crystal & symmetry & system & functional & remark & result \\
\hline
Al6PAs5 & P-4m2 & neutral Al vacancy (site 2 of 3), 48-atom cell, from the pure elements & PET-MAD-S 1.6 (machine-learned potential) & doubtful: the cell, or its vacuum, may be too small for this result & defect formation enthalpy ΔH_f 3.78 eV \\
IrPt3Sb8 & R-3 & (0001) surface, 7.5 Å film & r2SCAN+rVV10+SOC & - & WF 4.63 eV \\
GaZn3Sr4 & Pmm2, #25 & neutral Sr vacancy defect (next to 4 Ga and 3 Zn), 32-atom supercell & r2SCAN & - & average displacement of first-nearest-neighbor atoms away from the defect site 0.047 Å; maximum host-atom displacement 0.325 Å \\
InZnScLa & P42/mmc, #131 & - & PET-OMat-S (machine-learned potential) & - & stiffness matrix element C44 32.96 GPa; max. Γ phonon freq. (computed cell) 172.5 cm-1; VRH Poisson's ratio 0.348; polycrystalline longitudinal sound velocity 3.541 km/s; speed of sound (shear waves, polycrystal) 1.710 km/s; Debye temperature from elastic constants 194.4 K \\
3C-SiC & - & Cd dopant on a Si site, substituted fraction x = 1/27 & OFR2 & doubtful: it includes the strain energy of another functional's geometry & substitution energy E_sub 5.54 eV \\
YRh2Sn & I4/mmm & In substituting for Sn, 1 in 8 & r2SCAN & - & substitution energy E_sub 0.00 eV \\
Ni4La2MgSb3 & P-4m2, #115 & neutral Mg on the Sb site (5-fold site), 30-atom host supercell, chemical potentials taken from the elemental phases & r2SCAN+rVV10 & - & defect formation enthalpy ΔH_f 2.43 eV \\
WLi2F6 & P-31m, #162 & neutral F vacancy defect, 27-atom supercell & r2SCAN & - & density of electronic states g(E) within roughly 0.4 eV on either side of the Fermi level 0.820 states/eV per atom \\
Al3PtRu2 & P4/mmm, #123 & (101) face, 5.7 Å slab & HSE06 & doubtful & WF 3.94 eV \\
AlGa2CuSr & I-4m2, #119 & (100) face, 4.2 Å slab & MS-B86bl & - & WF 3.11 eV \\
LaScNiP2 & P63mc & (10-10) surface, 13.8 Å film & HSE06 & - & WF 3.28 eV \\
NiPd2SiGe3 & Cm, #8 & - & r2SCAN & - & density of electronic states g(E) within roughly 0.4 eV on either side of the Fermi level 0.371 states/eV per atom; energy relative to the composition-weighted average of Pd2NiGe4 and Pd2NiSi4 in their R-3m forms 8.131 meV atom⁻¹ \\
VSn2TaSe8 & P2/m & Bi substituting for Se (next to 1 Sn and 2 Ta), 1 in 16 & rVV10 & - & density of electronic states g(E) within roughly 0.4 eV on either side of the Fermi level 0.427 states/eV per atom; near-E_F spin polarization 25.91 %; total spin magnetic moment of the cell 2.189 μB; max. atomic spin moment m_s 1.301 μB \\
Cu3MnTe4 & P-43m, #215 & neutral Cu vacancy defect, 32-atom supercell & PBEsol & - & average displacement of first-nearest-neighbor atoms away from the defect site -0.298 Å; maximum host-atom displacement 0.311 Å \\
NbPt4Pd2 & C2/m & - & optPBE-vdW & doubtful: it includes the strain energy of another functional's geometry & formation energy from the elements -0.37 eV/atom \\
BiSr4Te2Br & I4/mmm, #139 & - & HSE06 & - & calculated smallest direct gap 1.666 eV \\
AuPt2 & I4/mmm, #139 & (110) face, 9.9 Å slab & MACE-MPA-0 (machine-learned potential) & - & specific surface energy 1.55 J m⁻² \\
Ag2Au & P-62m, #189 & Li dopant on an Au site (site 1 of 2), substituted fraction x = 1/9 & r2SCAN & - & unit-cell parameter a 8.019 Å; c 2.817 Å; ⟨d⟩ from the doped site to its 11 NNs 2.806 Å; relative variation of the volume per atom -0.890 % \\
CdS & R3m, #160 & P dopant on a S site (site 3 of 3), substituted fraction x = 1/12 & PBEsol+SOC & doubtful: the moment doesn't fit the electron count, so bands are partly filled on this k-mesh & total spin magnetic moment of the cell 0.555 μB; max. atomic spin moment m_s 0.124 μB; largest orbital moment magnitude on any atom 0.002 μB \\
Ba2ZnSn & P21/m & (010) surface, 9.6 Å film & r2SCAN & - & average nearest-neighbour interatomic distance 3.091 Å; film thickness t from the outermost nuclear positions 7.463 Å; shortest nearest-neighbor distance 2.791 Å \\
Ga3In3P5As & Pm, #6 & Sn dopant on a Ga site (site 1 of 3), substituted fraction x = 1/6 & PBEsol & doubtful & substitution energy E_sub 1.09 eV \\
Mo2TaNbAs6 & Cm & - & MACE-MPA-0 (machine-learned potential) & - & bulk modulus K 124 GPa \\
Hg2NaKBr6 & R-3, #148 & - & PBEsol & - & calculated band gap E_g 2.15 eV \\
Ni8Y2SiGe & Immm, #71 & - & PBEsol & - & V/N 13.3 Å^3/atom \\